Computed values

Ru(0001) (clean surface), surface Ru atom (bonded to 9 Ru, and to O of the adsorbate; level with the adsorbate-free surface's top heavy atom; one of 2 alike) beside intact adsorbed benzaldehyde, coverage 0.99 per nm²; r²SCAN+rVV10; shortest bond length Ru-Ru 2.58 Å; longest bond length Ru-Ru 2.77 Å; bond length Ru-O (to the adsorbate) 2.40 Å